DFT results

compound; symmetry; system; method; result; lab value
IrPt₂B₂H; P6₃/mmc, hexagonal; NSP calculation; r²SCAN; formation energy from the elements 0.16 eV per atom; -
BaPb5; P6/mmm; -; r2SCAN+rVV10; volume per atom 32.5 Å3/atom; -
Mn₈Ni₃Zn₅; Pm-3m, cubic; -; r²SCAN; "maximum magnetic moment on an individual atom 3.73 μ_B; magnetization 1.74 T; Fermi-level spin polarization magnitude 18 %; energy gain of the FM state over the most stable alternative spin configuration 23 meV per magnetic atom"; -
RbLa₂Br₅; I4/mcm, tetragonal; -; r2SCAN+rVV10; volume per atom 31.2 Å3/atom; -
HgCoF₅; P-1, triclinic; -; r2SCAN+rVV10; volume per atom 12.7 Å3/atom; -
GeF2; Pnma; -; r2SCAN+rVV10; formation energy from the elements -2.18 eV per atom; GeF2 (P212121): formation enthalpy -157.35 kcal/mol (298 K)
HfTaTe₄; C2/m, monoclinic; -; r2SCAN+rVV10; formation energy from the elements -0.68 eV per atom; -
Sr₂MnSbO₆; I4/m, tetragonal; -; r²SCAN; "maximum magnetic moment on an individual atom 3.25 μ_B; magnetization 0.37 T"; -
Mn₂FeAsO₈; Immm, orthorhombic; -; r2SCAN+U; theoretical direct gap E_g^dir 1.16 eV; -
Ra₂LaBiO₆; C2/m, monoclinic; -; HSE; theoretical band gap E_g 3.52 eV; -
Cs₂KP; F-43m, cubic; -; DD-RSH-CAM with spin-orbit coupling; theoretical bandgap difference (lowest direct − fundamental, DD-RSH-CAM) 0.27 eV; -
HeK2SiF6; Fm-3m; -; HSE; theoretical band gap E_g 10.39 eV; -
BaAlO₂I; C222₁, orthorhombic; -; r2SCAN+rVV10; formation energy from the elements -2.87 eV per atom; -
La₃Os₂O₁₀; C2/m, monoclinic; -; r²SCAN; formation energy from the elements -2.54 eV per atom; -
GaRe₂O₆; P4₂/mnm, tetragonal; -; GGA-PBEsol; volume per atom 10.3 Å3/atom; -
MnNbF₆; P-1, triclinic; -; r2SCAN+U; "mass density 3.66 g cm⁻³; energy above the lowest-energy combination of other phases -7 meV/atom"; -